Meep, on r²SCAN+rVV10 with the gap of HSE06 predicts that In3Cu3O8 (P2_1/c, monoclinic) has an extinction ratio of the wire grid at 365 nm of 9.6 dB and a wire-grid polarizer transmittance at 365 nm of 72 %.

r²SCANh predicts that ZnBa3O4 (R-3c, rhombohedral) has a magnetic moment of 0.00 μB per atom.

r²SCAN+rVV10 predicts that the wurtz-stannite HgAg2GeS4 (230) surface (remark: perhaps lowered by a distortion) has a surface energy of 0.39 J m⁻².

r²SCAN gives the Ru4MnSr10O20 (001) surface (I4/m, tetragonal) a work function Φ of 2.28 eV.